Simulation summary

When F occupying the oxygen site in a-InGaZnO4 cooled from the melt at 270 K/ps (site: O, original coordination: 2 Zn (1.87, 1.98 Å) + 2 In (2.08, 2.22 Å), Fermi level: CBM, reference states: ½F2 and ½O2) is calculated with DD-PBE0 (remark: a learned potential made the glass; not checked against measurements; one site in one model; includes a lasting rearrangement of the glass), the charged-state formation energy (q = -1) is 0.46 eV.

We ran optB88-vdW//rev-vdW-DF2 on H adatom on Ru(0001) precovered with 13.8 CH per nm² (supercell area of 1.02 nm²) (remark: the same calculation in rev-vdW-DF2 missed its lab check on clean surfaces) and found that its formation energy with H2(g) as the reference state is -0.02 eV and its ΔE_ads relative to the clean surface (positive = weaker adsorption) is 0.53 eV.

When adsorbed CHCCCHC on the Si termination of C49-TiSi2(021) (indexed with a < c < b) is calculated with r2SCAN+rVV10//rev-vdW-DF2 (remark: the same calculation in rev-vdW-DF2 missed its lab check; the surface itself rearranges), the formation energy (reference species: CH4(g), H2(g)) is 7.10 eV.

When near-interfacial nitrogen vacancy in the Si3N4/Si(001) system (in a-Si3N4 4.3 Å from interface 2, at a site bound to 3 Si, Fermi energy at the Si valence-band edge, against the isolated N2 molecule) is calculated with DFT-r2SCAN (remark: one site in one model; not checked against measurements), the ΔH_f (q = +1) is 4.80 eV, the ΔH_f (q = 0) is 5.08 eV and the ΔH_f (q = -1) is 6.27 eV.

When CH3CH(CH3)O adsorbed on Ir(111) is calculated with RPBE//rev-vdW-DF2 (remark: the same calculation in rev-vdW-DF2 missed its lab check), the formation energy relative to CH4(g), H2O(g) and H2(g) is 3.33 eV.

When Mo(CH2CHCH2)Cp(CO) adsorbed on Mo(110) is calculated with r2SCAN+rVV10//rev-vdW-DF2 (remark: the same calculation in rev-vdW-DF2 missed its lab check; some starts fell apart, so it may be short-lived), the energy of formation from Mo(s), CH4(g), H2O(g) and H2(g) is 7.40 eV.

When interstitial H near the Si0.75Ge0.25/Si(001) interface, with the Si0.75Ge0.25 pseudomorphic (4.1 Å into the Si from interface 1, bonded to 2 Si at charge +1, bonded to 1 Si at charge -1, Fermi level at the VBM of Si0.75Ge0.25, against H2 molecules) is calculated with DFT-HSE06 (remark: one site in one model; its depth differs with its charge; not checked against measurements), the ΔH_f (q = +1) is 1.13 eV.

We ran optB88-vdW//rev-vdW-DF2 on SiH3SiH2SiH2 adsorbed on the Si-terminated (111) face of CoSi2 after preadsorption of 6.3 CH2CHCH2 species per nm² (supercell area of 1.12 nm²) (remark: the same calculation in rev-vdW-DF2 missed its lab check on clean surfaces; the surface itself rearranges; the layer rearranges into a higher form than its reference, and a lower one may exist; an adsorbed state may be short-lived; the search may have missed a lower arrangement of the layer) and found that its formation energy (reference species: SiH4(g), H2(g)) is 0.77 eV.

When SiI adsorbed on Si-terminated TaSi2(10-12) is calculated with rev-vdW-DF2 (remark: this method missed its lab check), the formation energy relative to SiH4(g), HI(g) and H2(g) is -1.69 eV.

We ran RPBE//rev-vdW-DF2 on CH3CH(CH3)NCHCHNC(CH)CH3* on Al/Co-terminated CoAl(110) (remark: the same calculation in rev-vdW-DF2 missed its lab check) and found that its formation energy relative to CH4(g), NH3(g) and H2(g) is 9.79 eV.

We ran rev-vdW-DF2 on CH3C(ads) on Rh(211) (remark: this method missed its lab check) and found that its formation energy (reference species: CH4(g), H2(g)) is 0.93 eV.

When CHNCHC adsorbed on Co/Si-terminated CoSi(100) is calculated with optB88-vdW//rev-vdW-DF2 (remark: the same calculation in rev-vdW-DF2 missed its lab check), the formation energy relative to CH4(g), NH3(g) and H2(g) is 4.44 eV.

We ran HISS on a-InGaZnO (In:Ga:Zn = 2:3:1) with one O atom replaced by F (site: O, original coordination: 2 Ga (1.87, 1.93 Å) + 1 In (2.18 Å), Fermi level: CBM, reference states: ½F2 and ½O2) (remark: a learned potential made the glass; not checked against measurements; one site in one model) and found that its charged-state formation energy (q = +1) is -0.44 eV and its charged-state formation energy (q = -1) is 1.66 eV.

When adsorbed Ta(NH2)F on ε-TaN(10-11) (N termination) is calculated with r2SCAN+rVV10//rev-vdW-DF2 (remark: the same calculation in rev-vdW-DF2 missed its lab check), the energy of formation from Ta(s), HF(g), NH3(g) and H2(g) is -3.53 eV.

When atomic Al adsorbed on Al/Sc-terminated Al3Sc(111) is calculated with RPBE//rev-vdW-DF2 (remark: the same calculation in rev-vdW-DF2 missed its lab check), the formation energy with solid elemental Al as reference is 0.10 eV.

We ran HISS on fluorine substituting for oxygen in amorphous gallium zinc oxide with Ga:Zn = 1:2 (Fermi level at the conduction band edge, reference states ½F2 and ½O2, oxygen site with original nearest neighbors Ga (1.87 Å) and Zn (1.99, 2.20, 2.21 Å)) (remark: a learned potential made the glass; not checked against measurements; one site in one model) and found that its charged-state formation energy (q = +1) is -0.24 eV and its charged-state formation energy (q = -1) is -0.62 eV.